Simulation summary

At the DFT (r2SCAN) level, the 11 non-hydroxyl O atoms (those within 4 Å of the defect) at interstitial H (charge -1; as a hydroxyl; nearest metals Ga at 2.3 Å, Ga at 2.4 Å, In at 2.6 Å, In at 2.8 Å and Ga at 3.0 Å) in amorphous InGaO_x (In/Ga = 2/1) (remark: not checked against measurements; a learned potential made the glass; it may ionize in a larger cell; metals trap two of the electrons, and in HSE06 such forms are almost never as stable as charge +1; includes a lasting rearrangement of the glass; without the cell's charged background, about 0.2 eV higher per unit of positive charge) shows a mean initial-state ΔEB(O 1s) relative to the same atoms with no defect of -0.02 eV.

At the rev-vdW-DF2 level, an ordered monolayer of the carboxylic acid C11H5F17O2 (R-COOH → RCOO* + ½ H2, R = 1H,1H,2H,2H-perfluorodecyl) on clean silver (111) surface (molecules packed at 2.32 per nm², 1 to a cell) (remark: not checked against measurements) shows a reaction energy per molecule relative to the uncoated surface and gas-phase molecules (negative = favorable) of -0.81 eV, a monolayer formation energy per unit area from the uncoated surface and the gas (negative if favourable) of -1.9 eV/nm² and a substrate work function before coating of 4.78 eV.

At the DFT (r2SCAN) level, an O atom (bonded to 1 In, 2 Ga and 1 Zn; 2.41 Å from the defect) at an O vacancy with one H 2.1 Å away (charge -1; as H on metal; the missing O was bonded to 1 In and 2 Ga; the metals nearest to the vacant site are Ga at 1.6 Å, Ga at 1.6 Å, In at 2.3 Å, Ga at 3.5 Å and Ga at 3.8 Å) in a-InGaZnO (In:Ga:Zn = 2:3:1) (remark: not checked against measurements; a learned potential made the glass; metals trap two of the electrons, and in HSE06 such forms are almost never as stable as charge +1; without the cell's charged background, about 0.2 eV higher per unit of positive charge; with the core hole its sign may differ) shows an initial-state O 1s core-level shift (CLS) from the mean O binding energy in the defect-free film of 1.22 eV and an initial-state O 1s core-level binding energy shift relative to the same atom in the defect-free structure of 0.14 eV.

At the rev-vdW-DF2 level, CH3C(CH2)OH adsorbed on Al/Ru-terminated RuAl(110) shows a shortest adsorbate-to-substrate C–Ru bond distance of 2.14 angstrom, a shortest adsorbate-to-substrate H–Ru bond distance of 1.92 angstrom, a shortest adsorbate-to-substrate O–Al bond distance of 2.08 angstrom, a C–H bond length in the adsorbate of 1.17 angstrom, a longest intra-adsorbate C-C bond length of 1.50 angstrom and a C–O bond length in the adsorbate of 1.47 angstrom.

At the HSE06 (relaxed in HSE06) level, H_i defect in amorphous In-Nb oxide, cation ratio In:Nb = 5:1 (mean over sites, Fermi level at the conduction band minimum, against ½H₂) (remark: a learned potential made the glass; not checked against measurements; single trapped electrons weren't searched, and may be lower in hybrids; some of its traps are shallow in r2SCAN, and may ionise in a larger cell) shows a formation energy in charge state -1 of 0.30 eV.

At the hybrid DFT (HSE06) level, an O vacancy near the interface of nitrided SiO2 on 4H-SiC(11-20) (3.4 Å from interface 1 in a-SiO₂, coordinated by 2 Si) (remark: one site in one model; a metastable level; this method missed its lab check; includes rebonding) shows a Franck–Condon level for +2 → +1 above the valence band top of 4H-SiC of 2.87 eV, an ionic relaxation energy in charge state +1 after a vertical transition from charge state +2 of 2.68 eV and a ΔQ (+2/+1) of 13.3 amu^½ Å.

According to PBEsol on r²SCAN geometries, Ga on Si's site in TiSi in Pnma (remark: not checked against measurements) has a heat of solution of gallium (references: bulk Ga and bulk Si) of 0.66 eV.

According to RPBE on rescaled PBEsol geometries, the [001]-oriented step edge on the (110) face of rhodium metal in Fm3̄m, No. 225 (no reconstruction, monolayer-high) (remark: the same calculation in r2SCAN+rVV10 missed its lab check; not converged with the slab's thickness or the k-mesh) has an isolated-ledge energy per unit length extrapolated from vicinal surfaces with 4.0–14.7 Å wide terraces of 60.5 meV/Å.